Compound; Space group; System; Method; Remark; Energy of substitution [eV]
trigonal Hf6O; P-31c; P_O center, substitution level 1/6; SevenNet-0 (machine-learned potential); -; 4.24
monoclinic SnPtS2Se2; Pm; Bi_Se center (next to 1 Pt and 2 Sn), substitution level 1/8; PET-MAD-S 1.6 (machine-learned potential); doubtful: it includes the strain energy of another functional's geometry; 1.33
rhombohedral SrMgSe2; R-3m; Rb_Sr center, in-plane biaxial strain of -1.5%, (0001) orientation (pseudocubic {111}), 1-in-7 substitution; PBEsol+D3; doubtful: it includes the strain energy of another functional's geometry; 3.12
A15 Ti3Ir; Pm-3n; Pt substituting for Ir, 1 in 8; PBE; -; -0.30
trigonal WSiC2; P3m1; N_C center (next to 4 Si), substitution level 1/16; r2SCAN; -; -1.34
GeSi3O8; Cmmm; In substituting for Si (site 2 of 2), 1 in 6; PBE; -; 6.24
half-Heusler TiNiSn; -; Zr_Ti center, substitution level 1/8; PET-OMat-S (machine-learned potential); -; -0.30
trigonal ordered CdS0.625Se0.375; P3m1; Cl_S center (site 3 of 5), substitution level 1/15; PBE+D3; doubtful: it includes the strain energy of another functional's geometry; 0.44
hexagonal ordered W0.5Mo0.5Te2; P-6m2; Sb_Te center (next to 3 W), +1% (0001) epitaxial strain, dopant fraction 1/16; vdW-DF-C09; doubtful: it includes the strain energy of another functional's geometry; 1.10
cubic Na3OCl; Pm-3m; S_Cl center, substitution level 1/8; PBE; doubtful: it includes the strain energy of another functional's geometry; 2.48
monoclinic ordered Zr0.5Ti0.5Te2; P2/m; Al_Ti center, substitution level 1/4; MACE-MPA-0 (machine-learned potential); doubtful: it includes the strain energy of another functional's geometry; 1.60
monoclinic ordered Sn0.0625Ge0.9375; Cm; P_Ge center (site 9 of 15), substitution level 1/30; PET-OMat-S (machine-learned potential); -; 0.22
trigonal ordered NbWS2.5Se1.5; P3m1; Bi_Se center (site 2 of 3), substitution level 1/9; r2SCAN; doubtful: it includes the strain energy of another functional's geometry; 1.85
LaAl2Ge2; P-3m1; Sb substituting for Ge, 1 in 12; LAK; doubtful: it includes the strain energy of another functional's geometry; 0.49
monoclinic Au2P3; C2/m; Cd_Au center (2-fold site), substitution level 1/12; AM05; doubtful: it includes the strain energy of another functional's geometry; 0.49
rhombohedral ordered In0.4Ga0.4Al0.2Sb; R3m; Cd_Al center, substitution level 1/4; r²SCAN+D3(BJ)-ATM; doubtful: it includes the strain energy of another functional's geometry; 0.66
ScIn2AlO6; R3; Pb substituting for Sc, 1 in 4; LDA; doubtful: it includes the strain energy of another functional's geometry; 7.84
rock salt AgCl; -; Cu_Ag center, substitution level 1/16; PBEsol; doubtful: it includes the strain energy of another functional's geometry; 0.31
orthorhombic Cd2GaTaP4; Pmm2; Ge_P center (next to 2 Cd and 2 Ta), substitution level 1/16; PBEsol; -; 1.62
tetragonal TaWCo6; P4/mmm; Fe_W center, substitution level 1/4; r2SCAN; -; -0.58
trigonal ZrSnS4; P-3m1; vanadium at the Zr position, substitution level 1/4; r2SCAN; doubtful: it includes the strain energy of another functional's geometry; 3.04
hexagonal La5Pb3; P63/mcm; K_La center (8-fold site), substitution level 1/20; PBEsol; doubtful: it includes the strain energy of another functional's geometry; 1.19
orthorhombic Si2N2O; Cmc21; S_N center, substitution level 1/12; PBE; doubtful; 4.84
trigonal Ga6N5P; P3m1; Ge_N center (site 2 of 5), substitution level 1/15; r2SCAN; -; 3.91